First-principles data

gas-phase ligand-exchange TS for HfHF3 + SiH4 → HfH2F2 + SiH3F, reaction path with 2S+1 = 1
functional: ωB97X-D3(BJ)
interatomic distance R(Hf-F) of the cleaving bond: 2.19 Å
Mayer bond order of the scissile hafnium–fluorine bond: 0.36
interatomic distance R(Si-H) of the cleaving bond: 1.70 Å
Mayer bond order of the scissile silicon–hydrogen bond: 0.50
distance between the Hf and H atoms of the bond being made: 1.98 Å
forming-bond Hf-H Mayer BO: 0.43